First-principles data

LaCu2O4 (space group C2/m, no. 12), temperature: 300 by HSE -> share of the heat-carrying phonons' scattering that is by four-phonon collisions at 300 K by the Boltzmann equation in HSE06 5.4 %, free path beyond which half of the heat is carried at 300 K by the Boltzmann equation in HSE06 18.9 nm
ordered Sn0.125Ge0.25Si0.625 (space group R-3m, no. 166), temperature: 300 by HSE -> share of the heat-carrying phonons' scattering that is by four-phonon collisions at 300 K by the Boltzmann equation in HSE06 9.5 %, free path beyond which half of the heat is carried at 300 K by the Boltzmann equation in HSE06 122.1 nm
AgNiCoO4 (space group Pbcm, no. 57), temperature: 300 by HSE -> share of the heat-carrying phonons' scattering that is by four-phonon collisions at 300 K by the Boltzmann equation in HSE06 8.8 %, free path beyond which half of the heat is carried at 300 K by the Boltzmann equation in HSE06 57.7 nm
KTl2Pt2Ir3Te10 (space group C2/m), temperature: 300 by HSE -> share of the heat-carrying phonons' scattering that is by four-phonon collisions at 300 K by the Boltzmann equation in HSE06 26.1 %, free path beyond which half of the heat is carried at 300 K by the Boltzmann equation in HSE06 3.6 nm
CrHfSbO6 (space group P-31c), temperature: 300 by HSE -> share of the heat-carrying phonons' scattering that is by four-phonon collisions at 300 K by the Boltzmann equation in HSE06 2.6 %, free path beyond which half of the heat is carried at 300 K by the Boltzmann equation in HSE06 128.1 nm
Li2NiGeO4 (space group C2/m), temperature: 300 by HSE -> share of the heat-carrying phonons' scattering that is by four-phonon collisions at 300 K by the Boltzmann equation in HSE06 10.6 %, free path beyond which half of the heat is carried at 300 K by the Boltzmann equation in HSE06 28.6 nm, rise in the lattice thermal conductivity in HSE06 at 300 K with one isotope of each element 1.9 %
CuBeF4 (space group C2/c, no. 15), temperature: 300 by HSE -> share of the heat-carrying phonons' scattering that is by four-phonon collisions at 300 K by the Boltzmann equation in HSE06 22.1 %, free path beyond which half of the heat is carried at 300 K by the Boltzmann equation in HSE06 12.5 nm
Sn17Ge2 (space group P1, no. 1), temperature: 300 by HSE -> share of the heat-carrying phonons' scattering that is by four-phonon collisions at 300 K by the Boltzmann equation in HSE06 27.9 %, free path beyond which half of the heat is carried at 300 K by the Boltzmann equation in HSE06 26.2 nm
LaCu2CmO4 (space group R-3m, no. 166), temperature: 300, grain: 50 by HSE -> share of the heat-carrying phonons' scattering that is by four-phonon collisions at 300 K by the Boltzmann equation in HSE06 18.0 %, free path beyond which half of the heat is carried at 300 K by the Boltzmann equation in HSE06 127.1 nm, share of the lattice thermal conductivity in HSE06 at 300 K that is left in grains of 50 nm 37 %
Ba6Ni5O15 (space group R32, no. 155), temperature: 300 by HSE -> share of the heat-carrying phonons' scattering that is by four-phonon collisions at 300 K by the Boltzmann equation in HSE06 6.6 %, free path beyond which half of the heat is carried at 300 K by the Boltzmann equation in HSE06 23.1 nm
MgVO2 (space group R-3m), temperature: 300 by HSE -> share of the heat-carrying phonons' scattering that is by four-phonon collisions at 300 K by the Boltzmann equation in HSE06 8.3 %, free path beyond which half of the heat is carried at 300 K by the Boltzmann equation in HSE06 35.4 nm, rise in the lattice thermal conductivity in HSE06 at 300 K with one isotope of each element 4.7 %
hexagonal NiS, temperature: 300 by HSE -> share of the heat-carrying phonons' scattering that is by four-phonon collisions at 300 K by the Boltzmann equation in HSE06 5.9 %, free path beyond which half of the heat is carried at 300 K by the Boltzmann equation in HSE06 13.6 nm
ZnNi2O4 (space group I41/amd, no. 141), temperature: 300 by HSE -> share of the heat-carrying phonons' scattering that is by four-phonon collisions at 300 K by the Boltzmann equation in HSE06 3.2 %, free path beyond which half of the heat is carried at 300 K by the Boltzmann equation in HSE06 130.3 nm, rise in the lattice thermal conductivity in HSE06 at 300 K with one isotope of each element 3.8 %
VF2 (space group P-3m1, no. 164), temperature: 300 by HSE06+D3 -> share of the heat-carrying phonons' scattering that is by four-phonon collisions at 300 K by the Boltzmann equation in HSE06 10.0 %, free path beyond which half of the heat is carried at 300 K by the Boltzmann equation in HSE06 27.5 nm
ZrWRe2N6 (space group Cmcm, no. 63), temperature: 300 by HSE -> share of the heat-carrying phonons' scattering that is by four-phonon collisions at 300 K by the Boltzmann equation in HSE06 4.4 %, free path beyond which half of the heat is carried at 300 K by the Boltzmann equation in HSE06 90.9 nm
Ba2CuTeO6 (space group Cmc21, no. 36), temperature: 300 by HSE -> share of the heat-carrying phonons' scattering that is by four-phonon collisions at 300 K by the Boltzmann equation in HSE06 10.0 %, free path beyond which half of the heat is carried at 300 K by the Boltzmann equation in HSE06 16.6 nm
ordered Ga1.5Al1.5O4 (space group Cm, no. 8), temperature: 300 by HSE -> share of the heat-carrying phonons' scattering that is by four-phonon collisions at 300 K by the Boltzmann equation in HSE06 7.3 %, free path beyond which half of the heat is carried at 300 K by the Boltzmann equation in HSE06 30.1 nm
calcite-type FeBO3, temperature: 300 by HSE -> share of the heat-carrying phonons' scattering that is by four-phonon collisions at 300 K by the Boltzmann equation in HSE06 3.9 %, free path beyond which half of the heat is carried at 300 K by the Boltzmann equation in HSE06 30.2 nm
NiPtO3 (space group R3c), temperature: 300 by HSE -> share of the heat-carrying phonons' scattering that is by four-phonon collisions at 300 K by the Boltzmann equation in HSE06 2.4 %, free path beyond which half of the heat is carried at 300 K by the Boltzmann equation in HSE06 232.7 nm
CuPtF6 (space group P-1, no. 2), temperature: 300 by HSE -> share of the heat-carrying phonons' scattering that is by four-phonon collisions at 300 K by the Boltzmann equation in HSE06 11.0 %, free path beyond which half of the heat is carried at 300 K by the Boltzmann equation in HSE06 10.3 nm
MgNiMnF6 (space group P42nm, no. 102), temperature: 300 by HSE -> share of the heat-carrying phonons' scattering that is by four-phonon collisions at 300 K by the Boltzmann equation in HSE06 7.4 %, free path beyond which half of the heat is carried at 300 K by the Boltzmann equation in HSE06 21.8 nm
SrPbLa2Ni2Ru2O12 (space group R3), temperature: 300 by HSE -> share of the heat-carrying phonons' scattering that is by four-phonon collisions at 300 K by the Boltzmann equation in HSE06 23.8 %, free path beyond which half of the heat is carried at 300 K by the Boltzmann equation in HSE06 1.3 nm
LuV(BO3)2 (space group R-3), temperature: 300 by HSE -> share of the heat-carrying phonons' scattering that is by four-phonon collisions at 300 K by the Boltzmann equation in HSE06 3.9 %, free path beyond which half of the heat is carried at 300 K by the Boltzmann equation in HSE06 78.2 nm
Cu3FeTa3O12 (space group R-3, no. 148), temperature: 300 by HSE -> share of the heat-carrying phonons' scattering that is by four-phonon collisions at 300 K by the Boltzmann equation in HSE06 6.9 %, free path beyond which half of the heat is carried at 300 K by the Boltzmann equation in HSE06 27.5 nm